Calculated properties

| compound | symmetry | case | functional | remark | result |
|---|---|---|---|---|---|
| MnZrO₃ | R3c | under biaxial strain of -0.75% in the (0001) plane | r²SCAN | - | V/N 12.1 A^3/atom |
| BiSe₂ | P1̄ | under 2 GPa | rVV10 | doubtful: the gap is so narrow that the bands may be inverted | m_h* (harmonic average over directions) 0.209 m0 |
| LaMnSb₂ | P4/nmm | - | PBEsol | - | N(E) within ~0.2 eV of E_F 0.939 states/eV per atom; largest local spin magnetic moment μ_spin 3.308 μ_B |
| Cs₂NaNbOF₅ | I4mm | -1% axial strain in the [110] direction | r²SCAN | - | N(E) within ~0.2 eV of E_F 0.547 states/eV per atom; total energy per atom referenced to zero strain 0.327 meV per atom; σ_uniaxial (tensile > 0) -0.482 GPa |